Calculated properties

Mo3Al (space group Immm), (010) surface, 8.8 Å film by EAM (force field) -> surface energy 1.67 J/m2
(11-20) ordered Hg0.5Zn0.5S0.5Se0.5 surface (space group P3m1, no. 156), 6.1-Å-thick slab by DFT-r2SCAN -> surface energy 0.29 J/m2
(0001) Nb2WMo2 surface (space group R-3m, no. 166), 9.2-Å-thick slab by DFT-PBEsol -> surface energy 3.50 J/m2
(100) SnBi surface (space group I-4m2, no. 119), 18.6-Å-thick slab by DFT-PBEsol (remark: doubtful) -> surface energy 0.34 J/m2
(11-20) ordered Ga0.75Al0.25Sb surface (space group P3m1, no. 156), 6.5-Å-thick slab by DFT-PBEsol -> surface energy 0.53 J/m2
(010) Ta3CN2 surface (space group Amm2, no. 38), 4.6-Å-thick slab by PET-MAD-S 1.6 (machine-learned potential) -> surface energy 3.14 J/m2
(10-10) LaNiZn surface (space group P-62m, no. 189), 18.5-Å-thick slab by PW91 (remark: doubtful: it includes the strain energy of another functional's geometry) -> surface energy 1.10 J/m2
(11-20) rhombohedral LaOF surface (space group R-3m, no. 166), 4.0-Å-thick slab by DFT-PBEsol -> surface energy 0.77 J/m2
CsCl-type RuSi (space group Pm-3m), (110) surface, 12.5 Å film by DFT-PBE -> surface energy 1.60 J/m2
(10-10) Al2Cu surface (space group P-3m1, no. 164), 5.0-Å-thick slab by DFT-PBE -> surface energy 1.01 J/m2
(100) ordered Ga0.6Al0.4As0.2Sb0.8 surface (space group Imm2, no. 44), 8.6-Å-thick slab by DFT-r2SCAN -> surface energy 0.60 J/m2
(010) Pb6SeS5 surface (space group C2/m, no. 12), 12.8-Å-thick slab by PET-OMat-S (machine-learned potential) -> surface energy 0.29 J/m2
(111) vacancy-ordered double perovskite Rb2PdCl6 surface, 22.7-Å-thick slab by DFT-PBEsol -> surface energy 0.08 J/m2
(11-20) LaYAl6 surface (space group P-6m2, no. 187), 9.6-Å-thick slab by DFT-r2SCAN (remark: doubtful: it includes the strain energy of another functional's geometry) -> surface energy 1.23 J/m2
(11-20) ZrSiC2 surface (space group P3m1, no. 156), 8.2-Å-thick slab by MACE-MPA-0 (machine-learned potential) (remark: doubtful: the cells may differ in a second way, such as a distortion that only some of them made, so their differences needn't come from the stated change) -> surface energy 0.92 J/m2
(010) MnP-type PdSi surface, 6.9-Å-thick slab by rev-vdW-DF2 (remark: doubtful: it includes the strain energy of another functional's geometry) -> surface energy 1.66 J/m2